PET-MAD-S 1.6 (machine-learned potential) gives Sc5Ru4In (P4/mmm) an E_f of -0.63 eV atom⁻¹.

LDA gives Cd2Si2As3P (C2) a hole effective mass m_h* harmonically averaged over directions of 0.127 mₑ.

PBEsol predicts that a neutral Mg monovacancy (V_Mg) in CsRbMgSn (Amm2) (vs. pure elements, 32 atoms/cell) (remark: doubtful) has an E_form of 1.39 eV.

r2SCAN predicts that In replacing Zn (In_Zn) (next to 8 Ni) in ZrNi3Zn2 (P-3m1) (25% In substitution) (remark: doubtful) has a c-axis length of 10.42 Å.

PBEsol predicts that SnC7 (P-43m) has a K_0 of 283 GPa.

r2SCAN gives the (010) surface of GdSeO3Cl (Pnma) (10.5 Å film) a magnetic moment per atom of 1.17 μB per atom.

PBEsol gives Fe2Si8As3P5 (P1) an E_f of -0.28 eV atom⁻¹.

r2SCAN predicts that a (010)-oriented CoRhAs2 surface (P2_1/m) (film thickness 3.5 Å) has a work function of 5.07 eV.

HSE06 gives Sn replacing Ga (Sn_Ga) (next to 6 Mg and 3 Sc) in MgScGa (P31m) (1 out of 9) an electronic density of states near the Fermi level (within about 0.4 eV) of 0.391 states/eV per atom.

optB88-vdW gives a (100)-oriented Sr8Ag surface (I4/mmm) (film thickness 20.5 Å) an electronic density of states near the Fermi level (within about 0.2 eV) of 1.174 states/eV per atom.

PBEsol+DMFT predicts that a (10-10)-oriented TaCrN surface (P31m) (film thickness 8.7 Å) has a maximum dynamically screened moment of a d shell in the paramagnetic state of 2.992 μB and a largest instantaneous d-shell magnetic moment of 3.342 μB.

r²SCAN+rVV10 predicts that a (10-10)-oriented Nb2Co3Sn surface (P6_3/mmc) (film thickness 4.3 Å) has a calculated bandgap of 0.00 eV.

r2SCAN gives a (110)-oriented Sc5PdNi4 surface (P4/mmm) (film thickness 4.5 Å) a calculated bandgap of 0.00 eV.

PBEsol predicts that a neutral Fe monovacancy (V_Fe) in Fe4PtNi3 (P4/mmm) (supercell of 32 atoms) has an electronic density of states near the Fermi level (within about 0.4 eV) of 0.896 states/eV per atom, a spin polarisation in the vicinity of the Fermi level of -30.16 %, a net magnetic moment of the simulation cell (spin only) of 48.8 μB and a largest local magnetic moment (spin contribution) of 2.793 μB.

r2SCAN gives Cs3OsO4 (I4/mmm) a spin polarisation in the vicinity of the Fermi level of 98.28 % and a largest local magnetic moment (spin contribution) of 0.466 μB.

MS0 gives a neutral Al monovacancy (V_Al) (site 2 of 3) in GaAl3N4 (P-1) (vs. pure elements, 32 atoms/cell) (remark: doubtful: it includes the strain energy of another functional's geometry) an E_form of 7.36 eV.

PBEsol predicts that a neutral interstitial C atom (C_i) in Ni2Cu13 (P-1) (supercell of 30 atoms) has an electronic density of states near the Fermi level (within about 0.4 eV) of 0.416 states/eV per atom.

optB88-vdW predicts that Ba2Sr2PBr5 (Immm) (remark: doubtful: it includes the strain energy of another functional's geometry) has a ΔH_mix relative to Sr4PBr5 (C2/m) and Ba4PBr5 (C2/m) of -29.23 meV/atom.

r2SCAN gives Mo replacing Nb (Mo_Nb) (site 1 of 6) in Nb4AsP3 (Pmm2) (1 out of 16) a substitution energy E_sub of 0.84 eV.

HSE06 predicts that TaNbMo2C2 (P3m1) has an electronic density of states near the Fermi level (within about 0.4 eV) of 0.310 states/eV per atom.

HSE06 gives a (001)-oriented Pb2HgF6 surface (Immm) (film thickness 12.2 Å) a calculated min. direct gap of 4.507 eV.

HSE06+BSE gives MgGaAlSe2STe (P1) a refractive index at 589 nm including excitonic effects of 2.799.

HSE06 gives Pb replacing Ge (Pb_Ge) (8-fold site) in Ca5Ge3 (I4/mcm) (1 out of 12) an electronic density of states near the Fermi level (within about 0.4 eV) of 0.377 states/eV per atom.

r2SCAN gives Pb substituting for Ag in AgAu2InSb2 (P-4m2) (1 in 4) a substitution energy E_sub of 0.03 eV.

PBEsol predicts that In2SiSTe2 (Fmm2) has an electronic density of states near the Fermi level (within about 0.4 eV) of 0.431 states/eV per atom.

LDA predicts that a (110)-oriented MoIr surface (P4/mmm) (film thickness 3.9 Å) (remark: doubtful: it includes the strain energy of another functional's geometry) has a surface energy σ of 3.43 J/m².

PET-OMat-S (machine-learned potential) predicts that a neutral Hf-on-Mn antisite defect (Hf_Mn) in MgMnHfSe4 (Imma) (vs. pure elements, 28 atoms/cell) has an E_form of -1.50 eV.

PBEsol predicts that a (010)-oriented Ca2O2Cl3 surface (C2/m) (film thickness 6.0 Å) has an electronic density of states near the Fermi level (within about 0.2 eV) of 0.674 states/eV per atom.

SevenNet-l3i5 (machine-learned potential) predicts that Au2AgZn (R-3m) has an E_f of -0.14 eV atom⁻¹.

vdW-DF3-opt1 predicts that a neutral Pd monovacancy (V_Pd) in SrPd2Au4 (I4/mmm) (vs. pure elements, 28 atoms/cell) (remark: doubtful: it includes the strain energy of another functional's geometry) has an E_form of 1.40 eV.

r2SCAN gives P replacing Sb (P_Sb) (site 2 of 4) in In4AlAsSb4 (Imm2) (1 out of 12) a calculated widest band gap in the vicinity of the Fermi level of 0.311 eV and a calculated E_gap (HOMO-LUMO) of 0.311 eV.

mBEEF predicts that Sb substituting for As in Sr5Si2As (Fmmm) (1 in 4) has an electronic density of states near the Fermi level (within about 0.4 eV) of 0.282 states/eV per atom.